Within PBEsol on HSE06 geometries, zirconium-site vanadium in m-ZrO2 (charge -2, spin 3/2, about C1 symmetry, nucleus: Zr with 7 O at 2.03 to 2.28 Å, 3.14 Å from the atom with the most spin) (remark: not checked against measurements) is found to have a ⁹¹Zr nuclear quadrupole coupling constant (NQCC) of -23.7 MHz.

Within r2SCAN on HSE06 geometries, N on O's site next to Y on Zr's site in HfZrO4 (Pc) (polar orthorhombic phase, Hf and Zr in alternate (001) planes, charge +3, spin 1/2, on the O site with 1 Hf and 2 Zr at a mean 2.11 Å, about C1 symmetry, nucleus: Zr with 7 O at 2.07 to 2.36 Å, 3.2 Å from the atom with the most spin) is found to have a ⁹¹Zr nuclear quadrupole coupling constant (NQCC) of 33.3 MHz and a local spin population from Voronoi analysis of 0.008 electrons.